DFT results

Within MACE-MPA-0 (machine-learned potential), Y2Au6Al [C2/m] (remark: without LO-TO splitting) is found to have a highest Γ-point phonon frequency of 287 cm^-1.